Simulation summary

At the r2SCAN on HSE06 geometries level, As on N's site in wurtzite AlN (P63mc) (charge +2, spin 1, about Cs symmetry, nucleus: N with 4 Al at 1.86 to 1.92 Å, 3.01 Å from the atom with the most spin, mean of 2 alike) (remark: in a test radical the isotropic part was over 25% off the all-electron value) shows a ¹⁴N isotropic hyperfine coupling constant of 7.00 MHz and an axial part b of the ¹⁴N hyperfine interaction (A∥ = a_iso + 2b) of 3.07 MHz. At the DD-PBE0 on HSE06 geometries level, Ge_N in beta-trisilicon tetranitride (No. 176) (charge +2, spin 1/2, on the N site with 3 Si at a mean 1.73 Å, about C1 symmetry, nucleus: N with 3 Si at 1.68 to 1.75 Å, 3.24 Å from the atom with the most spin) (remark: this charge is never the stable one) shows a ¹⁴N isotropic hyperfine coupling constant of 6.13 MHz, an axial part b of the ¹⁴N hyperfine interaction (A∥ = a_iso + 2b) of 2.47 MHz, a ¹⁴N quadrupole coupling constant e²qQ/h of -2.01 MHz and a spin-up minus spin-down electron count in the atom's Voronoi cell of 0.043 electrons. According to hybrid DFT (HSE06), Fe_Ga in wurtzite gallium mononitride (charge 0, spin 5/2, about C3v symmetry, nucleus: N with 3 Ga at 1.94 to 1.95 Å and 1 Fe at 1.96 Å, 1.96 Å from the atom with the most spin, mean of 3 alike) has a ¹⁴N isotropic hyperfine coupling constant of 4.76 MHz, an axial part b of the ¹⁴N hyperfine interaction (A∥ = a_iso + 2b) of 1.00 MHz, a ¹⁴N quadrupole coupling constant e²qQ/h of -0.79 MHz, an EFG asymmetry parameter η of 0.05, a spin-up minus spin-down electron count in the atom's Voronoi cell of 0.164 electrons and a l = 0 projected spin population in the atom's PAW sphere of 0.009 electrons. According to DD-PBE0 on HSE06 geometries, the (V_O–V_O) defect complex in sinoite (disilicon dinitride oxide) (charge -1, spin 1/2, about Cs symmetry, nucleus: N with 3 Si at 1.72 to 1.76 Å, 1.76 Å from the atom with the most spin, mean of 2 alike) has a ¹⁴N isotropic hyperfine coupling constant of 13.9 MHz, an axial part b of the ¹⁴N hyperfine interaction (A∥ = a_iso + 2b) of 0.84 MHz, a ¹⁴N quadrupole coupling constant e²qQ/h of -2.20 MHz and a spin-up minus spin-down electron count in the atom's Voronoi cell of 0.028 electrons.